First-principles data

Task: estimate the PBEsol result for the (010) surface of VCoSi (Pnma) (8.8 Å film).
Answer: electronic DOS in a window of about ±0.2 eV centered on the Fermi energy 1.199 states/eV per atom